DFT results

Q: What does DFT (PBEsol) give for GaAlSb2 (space group P3m1) (remark: doubtful: the gap is so narrow that the bands may be crossed or inverted)?
A: The calculated band-gap energy is 0.02 eV.

Q: What does DFT (LDA) give for AuInSe2 (space group P3m1)?
A: The electronic DOS in a window of about ±0.2 eV centered on the Fermi energy is 0.189 states/eV per atom.

Q: What does DFT (PBE) give for Rb2LiVS4 (space group Fddd) (keeping the Cs2LiVS4 lattice)?
A: The hole effective mass (harmonic mean over directions) is 2.401 m₀.

Task: estimate the HSE06@PBE result for zircon-type BNbO4.
Answer: calculated Eg (direct) 4.892 eV